Ca3MgPBiI2 [Pm] by TM -> electron effective mass 0.43 m₀